Bi3LaTe6 (P21/m, no. 11), H_i by r2SCAN+rVV10 with HSE06 band edges -> transition level above valence band (+1/-1) 0.67 eV, transition level below conduction band (+1/-1) 0.45 eV
Ga7BN8 (Cm), interstitial N by HSE06 (remark: further charges may be stable) -> transition level above valence band (0/-1) 2.44 eV, transition level below conduction band (0/-1) 0.98 eV, transition level above valence band (-1/-3) 3.33 eV, transition level below conduction band (-1/-3) 0.10 eV